Calculations on a Bi dopant on a S site in trigonal Sn3Ge2S2Se8 (space group P-3m1) (1 in every 6 substituted) with optB86b-vdW yield a near-Fermi-level density of states (DOS, window half-width ≈ 0.4 eV) of 0.435 states/eV per atom. Calculations on rhombohedral MgAu4Zn2Al (space group R-3m) with SG4 (remark: doubtful: it includes the strain energy of another functional's geometry) yield a heat of formation of -0.36 eV/atom.